| Crystal | System | Functional | Remark | Result |
|---|---|---|---|---|
| InGaZnO₄ in the amorphous state | Zn atom (bonded to 5 O; 3.78 Å from the defect) at an O vacancy (charge +2; the missing O was bonded to 3 In and 1 Ga; nearest metals Ga at 2.2 Å, In at 2.2 Å, In at 2.3 Å, In at 2.6 Å and Ga at 3.4 Å) | r2SCAN | not checked against measurements; a learned potential made the glass; without the cell's charged background, about 0.2 eV higher per unit of positive charge; with the core hole its sign may differ | initial-state chemical shift of the Zn 1s binding energy from its mean in the defect-free film 0.60 eV; initial-state contribution to the Zn 1s binding energy shift, referenced to the same atom with no defect present 0.43 eV |
| α-cristobalite SiO2(101) with 4.9 Si-H per nm² | etch step (*O)3SiH + HCl(g) → (*O)2SiHCl + *OH (HCl breaking the Si-O back bond), 1.63 nm² cell | RPBE//r²SCAN+rVV10 | not checked against measurements | E_ads = E(surface + reactant) − E(surface) − E(reactant) 0.07 eV; reaction energy from separated reactants to product 1.14 eV; product energy relative to the separated reactants at the best site found 0.49 eV |